[TASK] Ga on Hf's site near the interface of amorphous HfO2 on amorphous InGaZn4O7, 3.8 Å into the amorphous HfO2 from interface 1, at a site bonded to 7 O (remark: one site in one model; includes a wider rearrangement of the stack; its depth differs with its charge; the same calculation in HSE06 missed its lab check): thermodynamic charge-state transition energy (+1/-1) measured from the valence band top of amorphous InGaZn4O7 = 0.51 eV
[TASK] an O vacancy with added S near the interface of amorphous Al2O3 on amorphous InGaZn4O7, 0.2 Å into the amorphous Al2O3 from interface 1 (remark: one site in one model; the glass itself may hold the carrier; the same calculation in HSE06 missed its lab check): thermodynamic charge-state transition energy (+2/0) measured from the valence band top of amorphous InGaZn4O7 = 0.42 eV